TiTaWIr in #216 by r2SCAN -> 5d orbital population per Ir atom (occupied states) 7.8, occupied Ir 5d band center relative to the Fermi level -4.04 eV
V5Rh6Ga in Immm by r2SCAN -> bulk modulus B 227 GPa
CeCdPa$_{2}$O$_{8}$ in #119 by r²SCAN shifted to the HSE06 gap -> refractive index n (λ → ∞) 2.27, high-frequency dielectric constant 5.17, refractive index at 589 nm 2.36, static electronic birefringence 0.001, birefringence at a wavelength of 589 nm 0.000, Abbe number 19
europium digermanide (EuGe$_{2}$) in #65 by r2SCAN -> logarithmic volume derivative of the magnetic moment 0.05, B 47.6 GPa
C$_{5}$H$_{3}$AgBrNO$_{3}$S in #15 by r²SCAN+rVV10 -> ⟨V$_{Bader}$⟩(Br) 31.8 Å3
C$_{26}$H$_{16}$F$_{8}$P$_{2}$ in #2 by r²SCAN+rVV10 -> 2p orbital population per F atom (occupied states) 5.3, fluorine 2p band centre (filled states only, valence band top at zero) -6.49 eV
La2Ag3Au in Pmm2 by r2SCAN -> avg. Bader charge (La) 1.53 e, avg. Bader charge (Ag) -0.65 e, avg. Bader charge (Au) -1.10 e
Mg8Rh2In in C2/m by r2SCAN -> volume-normalized absorption cross section of a small nanosphere in water (400–700 nm) 16 μm²/μm³, volume-normalized absorption cross section of a small nanosphere in water (700–1350 nm) 3.8 μm²/μm³